We ran transition-state theory on rev-vdW-DF2//r²SCAN+rVV10 on the reaction Ge2H6 → Ge2H5* + H* (with the H going to the surface's O) on a-HfO2 with an OH site density of 6.7 sites/nm² (10 Pa gas pressure, 1.19 nm² cell) (remark: this method missed its lab check on sticking probabilities; one patch of a glass that a learned potential made; other bonds change too; the product can fall back, so it assumes a further step that takes 1 s; with estimated vibrations) and found that its log10 of the net rate per site in s⁻¹, ignoring competing reactions (150 °C) is -12.5, its log10 of the net rate per site in s⁻¹, ignoring competing reactions (250 °C) is -12.7, its log10 of the net rate per site in s⁻¹, ignoring competing reactions (350 °C) is -12.7 and its log10 of the net rate per site in s⁻¹, ignoring competing reactions (450 °C) is -12.8.